Simulation summary

With r2SCAN+rVV10, we obtain for a shorted capacitor of polar (Pca21) ZrO2 (001) between Mo(110) electrodes (8 cation planes thick, bcc Mo strained to fit the film, abrupt single-domain model, polarization counted from cubic fluorite, with 1/2 N added for each outermost cation at its top interface, at the top electrode) (remark: this method missed its lab check; includes any change in the interface's bonding) an electron barrier with polarization pointing away from the electrode minus that with it pointing toward the electrode of 0.68 eV and a λ_eff of the electrode/film interface of 0.062 Å.

With r2SCAN+rVV10, we obtain for a shorted capacitor of wurtzite Ga0.67Sc0.33N (0001) between Hf(0001) electrodes (8 cation planes thick, ordered alloy with zigzag chains of the rarer cation, hcp Hf strained to fit the film, single domain) (remark: this method missed its lab check; an interface reacted; rough, as the potential in the film isn't linear; includes any change in the interface's bonding) an electron barrier with polarization pointing away from the electrode minus that with it pointing toward the electrode of -0.45 eV and a λ_eff of the electrode/film interface of -0.017 Å.

Calculations on a shorted capacitor of polar (Pca21) Hf0.5Zr0.5O2 (001) on Ti-ended TiN(111) and under Mo(110) (8 cation planes thick, ordered alloy, rock-salt TiN and bcc Mo strained to fit the film, abrupt single-domain model, polarization counted from cubic fluorite, at the bottom electrode) with LDA on r2SCAN+rVV10 geometries (remark: the same calculation in r2SCAN+rVV10 missed its lab check; includes any change in the interface's bonding) yield an electron barrier with polarization pointing away from the electrode minus that with it pointing toward the electrode of 0.52 eV.

With PBEsol on r2SCAN+rVV10 geometries, we obtain for a ferroelectric o-phase (Pca21) Hf0.5Zr0.5O2 (001) layer between two grounded Ta-terminated TaN (111) contacts (8 cation planes thick, ordered alloy, rock-salt TaN strained to fit the film, abrupt single-domain model, polarization counted from cubic fluorite, with 1/2 O removed for each outermost cation at its top interface, at the top electrode) (remark: the same calculation in r2SCAN+rVV10 missed its lab check; an electrode reconstructed; includes any change in the interface's bonding) an electron barrier with polarization pointing away from the electrode minus that with it pointing toward the electrode of 0.59 eV.